Simulation summary

compound  system  method  remark  E_ads (negative for stable adsorption) [eV]
Si(OEt)4 adsorbed on dried amorphous SiO2, with strained, exposed Si and 1.4 free OH per nm²  0.69 intact molecules per nm²  HSE06-D3//r2SCAN+rVV10  the same calculation in r2SCAN+rVV10 missed its lab check; one small patch, and a learned potential made the glass; the surface is metastable, as it has a lower form; at best metastable, as a reacted form is lower in r2SCAN+rVV10  -1.90